Calculated properties

an isolated pair of neutral Sn and I atoms, lowest electronic state found, relative to the separate atoms / scalar-relativistic ωB97M-V (remark: not checked against measurements) / interaction energy ΔE_int at 0.35 Å: 9626.7 eV / interaction energy ΔE_int at 0.4 Å: 6740.6 eV / interaction energy ΔE_int at 0.45 Å: 4888.1 eV / interaction energy ΔE_int at 0.5 Å: 3621.2 eV / interaction energy ΔE_int at 0.6 Å: 2047.9 eV / interaction energy ΔE_int at 0.7 Å: 1206.5 eV
neutral Ag atom interacting with a neutral Pt atom in vacuum, pair energy minus the sum of the isolated-atom energies, lowest state found / scalar-relativistic CCSD(T) (remark: not checked against measurements) / interaction energy ΔE_int at 0.9 Å: 449.2 eV / interaction energy ΔE_int at 1 Å: 280.1 eV
an isolated pair of neutral Ni and Kr atoms, lowest electronic state found, relative to the separate atoms / scalar-relativistic r2SCAN (remark: not checked against measurements) / interaction energy ΔE_int at 0.25 Å: 10282.1 eV / interaction energy ΔE_int at 0.3 Å: 6794.6 eV / interaction energy ΔE_int at 0.35 Å: 4487.8 eV / interaction energy ΔE_int at 0.4 Å: 3088.0 eV / interaction energy ΔE_int at 0.45 Å: 2213.6 eV / interaction energy ΔE_int at 0.5 Å: 1619.7 eV
neutral Ar atom interacting with a neutral Cd atom in vacuum, pair energy minus the sum of the isolated-atom energies, lowest state found / scalar-relativistic r2SCAN (remark: not checked against measurements) / interaction energy ΔE_int at 0.7 Å: 544.3 eV / interaction energy ΔE_int at 0.8 Å: 325.8 eV / interaction energy ΔE_int at 0.9 Å: 203.0 eV / interaction energy ΔE_int at 1 Å: 132.0 eV / interaction energy ΔE_int at 1.1 Å: 88.74 eV / interaction energy ΔE_int at 1.2 Å: 60.77 eV